First-principles data

Crystal & Case & Functional & Remark & C$_{Q}$(⁹¹Zr) [MHz] & Asymmetry parameter η \\
\hline
monoclinic ZrO$_{2}$ & N–Y complex (N$_\text{O}$–Y$_\text{Zr}$), charge -1, spin 1/2, on the O site with 4 Zr at a mean 2.21 Å, about C1 symmetry, nucleus: Zr with 6 O at 2.07 to 2.25 Å and 1 N at 2.25 Å, 2.25 Å from the atom with the most spin & HSE & this charge is never the stable one; the sign means little, as η is near 1 & -21.1 & 0.90 \\